compound, space group, functional, formation energy [eV/atom]
YPt2Sn2, P4/nmm, r2SCAN, -0.83